Computed values

HISS gives interstitial hydrogen close to the interface of o-Hf0.5Zr0.5O2(100) with amorphous SiO2 (0.9 Å from interface 1 in a-SiO2, bonded to 1 O for q = +1 and to 1 Si for q = -1) (remark: one site in one model; shallow levels aren't counted) a q_stable at E_F = E_VBM of orthorhombic Hf0.5Zr0.5O2 of 1 e and a q_stable at E_F = E_CBM of orthorhombic Hf0.5Zr0.5O2 of -1 e.